When LuCsF4 (space group Cmcm, No. 63) is calculated with r²SCAN, of the electrons alone, the optical birefringence is 0.009 and the refractive index is 1.448.